First-principles data

As dangling bond (back-bonded to two Ga and one In) near the Al2O3/In0.5Ga0.5As(110) interface, 1.1 Å into the In0.5Ga0.5As from interface 2, the lower (110) face of In0.5Ga0.5As against Al2O3, total charge 0, reaction: As-H → bare As + H on a nearby anion
functional: hybrid DFT (HSE06)
remark: one path at one site in one model; an end point may not be fully relaxed; more than one step, with one saddle converged; the path dips below its start; not checked against measurements
forward energy barrier: 0.91 eV